When Co6NiTa2Si2 (space group P3m1) is calculated with PBEsol, the N(E) within ~0.4 eV of E_F is 0.906 states/eV per atom.
We ran PBEsol on Nb6MgPd3 (space group Amm2) and found that its Θ_D (elastic) is 330.8 K.
We ran MACE-MPA-0 (machine-learned potential) on MnNi5Cu2 (space group I4/mmm) (remark: without LO-TO splitting) and found that its highest Γ-point phonon frequency is 251 cm⁻¹.
We ran PBEsol on KBe2BO3Br2 (space group R32) and found that its reciprocal of the direction-averaged inverse hole effective mass is 1.483 m_0.